Simulation summary

Formula; Space group; Case; Method; Remark; Result
beta-Ga2O3; -; Li_Ga–Ti_Ga pair, charge +2, spin 3/2, on the Ga site with 4 O at a mean 1.84 Å and the Ga site with 6 O at a mean 2.00 Å, about Cs symmetry, nucleus: O with 1 Li at 1.89 Å and 2 Ga at 1.89 to 2.01 Å, 2.99 Å from the atom with the most spin, mean of 2 alike; DD-PBE0 on HSE06 geometries; the ground state is unsure; "¹⁷O isotropic hyperfine coupling constant -20.8 MHz; uniaxial hyperfine constant b of the oxygen-17 nucleus (A∥ = a + 2b) -42.1 MHz; CQ(¹⁷O) -12.4 MHz; Voronoi spin population of the atom 0.825 electrons"
α-Al2O3; -; Ir_Al center, charge +3, spin 3/2, about C3 symmetry, nucleus: O with 4 Al at 1.83 to 2.03 Å, 3.48 Å from the atom with the most spin, mean of 3 alike; PBEsol on HSE06 geometries; -; "¹⁷O isotropic hyperfine coupling constant -1.12 MHz; uniaxial hyperfine constant b of the oxygen-17 nucleus (A∥ = a + 2b) -1.33 MHz; CQ(¹⁷O) 2.34 MHz; Voronoi spin population of the atom 0.024 electrons"
zircon-type HfSiO4; -; Y_Hf–H_i pair, charge +1, spin 1/2, about C1 symmetry, nucleus: O with 1 Si at 1.60 Å and 2 Hf at 2.12 to 2.26 Å, 2.63 Å from the atom with the most spin; PBEsol on HSE06 geometries; -; "¹⁷O isotropic hyperfine coupling constant -1.24 MHz; uniaxial hyperfine constant b of the oxygen-17 nucleus (A∥ = a + 2b) -8.62 MHz; Voronoi spin population of the atom 0.053 electrons"
baddeleyite (ZrO2); -; W_Zr center, charge -1, spin 3/2, about C1 symmetry, nucleus: O with 2 Zr at 2.03 to 2.08 Å and 1 W at 2.06 Å, 2.06 Å from the atom with the most spin; PBEsol on HSE06 geometries; -; "¹⁷O isotropic hyperfine coupling constant -0.18 MHz; uniaxial hyperfine constant b of the oxygen-17 nucleus (A∥ = a + 2b) 1.71 MHz; CQ(¹⁷O) -1.55 MHz; Voronoi spin population of the atom 0.093 electrons"
HfO2; Pca21; N on O's site next to N on O's site, charge -1, spin 1/2, on the O site with 3 Hf at a mean 2.10 Å and the O site with 4 Hf at a mean 2.18 Å, about C1 symmetry, nucleus: O with 4 Hf at 2.12 to 2.26 Å, 2.8 Å from the atom with the most spin; r2SCAN on HSE06 geometries; "this charge is never the stable one; the electron may be partly the host's own; in a test radical the isotropic part was over 25% off the all-electron value"; "¹⁷O isotropic hyperfine coupling constant -9.92 MHz; uniaxial hyperfine constant b of the oxygen-17 nucleus (A∥ = a + 2b) -4.57 MHz"
rock-salt MgO; -; F_O–V_Mg pair, charge 0, spin 1/2, about C4v symmetry, nucleus: O with 6 Mg at 2.08 to 2.14 Å, 2.94 Å from the atom with the most spin, mean of 4 alike; PBEsol on HSE06 geometries; HSE06, which gave the structure, may spread the hole too far; "¹⁷O isotropic hyperfine coupling constant -1.16 MHz; uniaxial hyperfine constant b of the oxygen-17 nucleus (A∥ = a + 2b) -6.07 MHz; CQ(¹⁷O) -0.73 MHz; Voronoi spin population of the atom 0.037 electrons"
ordered Hf0.5Zr0.5O2; Pc; Si_Hf–Sr_Hf pair, polar orthorhombic phase, Hf and Zr in alternate (001) planes, charge -1, spin 1/2, about C1 symmetry, nucleus: O with 1 O at 2.07 Å, 1 Hf at 2.14 Å and 2 Zr at 2.15 to 2.27 Å, with the most spin; HSE; this charge is never the stable one; "¹⁷O isotropic hyperfine coupling constant -80.7 MHz; uniaxial hyperfine constant b of the oxygen-17 nucleus (A∥ = a + 2b) -95.8 MHz; CQ(¹⁷O) -9.67 MHz; asymmetry of the EFG tensor 0.22; Voronoi spin population of the atom 0.600 electrons; l = 0 projected spin population in the atom's PAW sphere 0.014 electrons"
wurtzite ZnO; P63mc; Ag on Zn's site next to Mg on Zn's site, charge +1, spin 1, about C1 symmetry, nucleus: O with 1 Mg at 1.93 Å, 2 Zn at 1.98 to 2.00 Å and 1 Ag at 2.09 Å, 2.09 Å from the atom with the most spin; PBEsol on HSE06 geometries; -; "¹⁷O isotropic hyperfine coupling constant -4.73 MHz; uniaxial hyperfine constant b of the oxygen-17 nucleus (A∥ = a + 2b) -8.39 MHz; Voronoi spin population of the atom 0.150 electrons"
alpha-quartz SiO2; P3221; Mg_Si–K_i pair, charge 0, spin 1/2, about C1 symmetry, nucleus: O with 1 Si at 1.63 Å and 1 Mg at 1.88 Å, with the most spin; HSE; HSE06, which gave the structure, may spread the hole too far; "¹⁷O isotropic hyperfine coupling constant -49.7 MHz; uniaxial hyperfine constant b of the oxygen-17 nucleus (A∥ = a + 2b) -94.1 MHz; CQ(¹⁷O) -9.31 MHz; asymmetry of the EFG tensor 0.55; Voronoi spin population of the atom 0.593 electrons; l = 0 projected spin population in the atom's PAW sphere 0.010 electrons"
cubic Y2O3; Ia-3; Al_Y–H_i pair, charge 0, spin 1/2, on the Y site with 6 O at a mean 2.28 Å, about C1 symmetry, nucleus: O with 1 H at 1.90 Å and 3 Y at 2.19 to 2.21 Å, 1.9 Å from the atom with the most spin; PBEsol on HSE06 geometries; this charge is never the stable one; "¹⁷O isotropic hyperfine coupling constant -50.3 MHz; uniaxial hyperfine constant b of the oxygen-17 nucleus (A∥ = a + 2b) -37.4 MHz; CQ(¹⁷O) -3.51 MHz; Voronoi spin population of the atom 0.240 electrons"